First-principles data

[r2SCAN molecular dynamics] Br-terminated Si(100)-(2×1) (one Br per dimer atom), one impact of a neutral 25 eV Kr atom, straight down the normal, aimed 0.93 Å off the Br atom sitting 2.1 Å above the top and 0.70 Å off the Si atom at the top, slab at 0 K, depth measured downward from the host's highest atom, negative above (remark: one trajectory, not a mean): kinetic energy of the projectile (at 69.5 fs) = 6.57 eV, kinetic energy of the projectile (at 106.9 fs) = 2.72 eV, kinetic energy of the projectile (at 190.9 fs) = 0.49 eV, kinetic energy of the projectile (at 307.9 fs) = 1.54 eV, kinetic energy of the projectile (at 373.9 fs) = 1.70 eV
[r2SCAN molecular dynamics] β-Si3N4(0001) with 6.0 F and 6.0 NH per nm², one impact of a neutral 50 eV Ar atom, incident along the normal, on a line that passes 0.15 Å from H 0.7 Å above the top and 0.52 Å from N 0.2 Å below the top, slab at 0 K, depths below the host's highest atom, negative above it (remark: one trajectory, not a mean): kinetic energy of the projectile (at 24.1 fs) = 17.94 eV, kinetic energy of the projectile (at 31.7 fs) = 11.37 eV, kinetic energy of the projectile (at 76.2 fs) = 0.61 eV, kinetic energy of the projectile (at 139 fs) = 2.51 eV, kinetic energy of the projectile (at 185.4 fs) = 4.07 eV, kinetic energy of the projectile (at 212.6 fs) = 4.15 eV